Computed values

## Th4GeTe4 (No. 12)
r2SCAN+rVV10 results
field gradient Vzz (Ge): 1.37 ×10²¹ V/m²
field gradient's asymmetry (Ge): 0.23
quadrupole coupling size (Ge): 6.47 MHz
highest NQR line (Ge): 1.07 MHz

## SrPuI4 (No. 12)
r2SCAN+rVV10 results
field gradient Vzz (Sr): 0.87 ×10²¹ V/m²
field gradient's asymmetry (Sr): 0.55
quadrupole coupling size (Sr): 6.45 MHz
highest NQR line (Sr): 1.05 MHz

## Cs3NiCl5 (No. 2)
r2SCAN+U+rVV10 results
field gradient Vzz (Ni): 4.87 ×10²¹ V/m²
field gradient's asymmetry (Ni): 0.24
quadrupole coupling size (Ni): 19.1 MHz
highest NQR line (Ni): 9.63 MHz

## Al2SiSe (No. 122)
r2SCAN results
field gradient Vzz (Al): -5.28 ×10²¹ V/m²
field gradient's asymmetry (Al): 0.48
quadrupole coupling size (Al): 18.7 MHz
highest NQR line (Al): 5.39 MHz
field gradient Vzz (Si): -0.22 ×10²¹ V/m²
field gradient's asymmetry (Si): 0.00

## Ca4InGa2 (R-3m)
r2SCAN results
field gradient Vzz (In): -0.44 ×10²¹ V/m²
field gradient's asymmetry (In): 0.00
quadrupole coupling size (In): 8.13 MHz
highest NQR line (In): 1.36 MHz
field gradient Vzz (Ga): -0.24 ×10²¹ V/m²
field gradient's asymmetry (Ga): 0.00

## NpSn2F8 (No. 12)
r2SCAN+rVV10 results
field gradient Vzz (Sn): -17.6 ×10²¹ V/m²
field gradient's asymmetry (Sn): 0.38

## BaCu2Ge (Pmmn)
r2SCAN results
field gradient Vzz (Ba): -9.17 ×10²¹ V/m²
field gradient's asymmetry (Ba): 0.29
quadrupole coupling size (Ba): 52.3 MHz
highest NQR line (Ba): 26.5 MHz
field gradient Vzz (Cu): 8.02 ×10²¹ V/m²
field gradient's asymmetry (Cu): 0.12

## MnRhAsO6 (No. 163)
r2SCAN+U results
field gradient Vzz (Mn): 0.03 ×10²¹ V/m²
field gradient Vzz (As): 1.99 ×10²¹ V/m²
field gradient's asymmetry (As): 0.00
quadrupole coupling size (As): 15.0 MHz
highest NQR line (As): 7.48 MHz
field gradient Vzz (O): -11.1 ×10²¹ V/m²

## SmMn(SeO3)2Cl (P-1)
r2SCAN+U results
field gradient Vzz (Mn): 3.77 ×10²¹ V/m²
field gradient's asymmetry (Mn): 0.87
quadrupole coupling size (Mn): 30.1 MHz
highest NQR line (Mn): 8.12 MHz
field gradient Vzz (Cl): -1.95 ×10²¹ V/m²
field gradient's asymmetry (Cl): 0.57

## Pd6ZnSi (No. 139)
r2SCAN results
field gradient Vzz (Zn): -1.78 ×10²¹ V/m²
field gradient's asymmetry (Zn): 0.00
quadrupole coupling size (Zn): 5.25 MHz
highest NQR line (Zn): 1.57 MHz
field gradient Vzz (Si): -0.90 ×10²¹ V/m²
field gradient's asymmetry (Si): 0.00

## Y2MnIr4Si3 (No. 115)
r2SCAN results
field gradient Vzz (Y): 3.21 ×10²¹ V/m²
field gradient's asymmetry (Y): 0.15
field gradient Vzz (Mn): 1.43 ×10²¹ V/m²
field gradient's asymmetry (Mn): 0.00
quadrupole coupling size (Mn): 11.4 MHz
highest NQR line (Mn): 3.43 MHz

## C7H6O4S (P21/c)
r2SCAN+rVV10 results
field gradient Vzz (S): 16.0 ×10²¹ V/m²
field gradient's asymmetry (S): 0.44
quadrupole coupling size (S): 26.8 MHz
highest NQR line (S): 13.8 MHz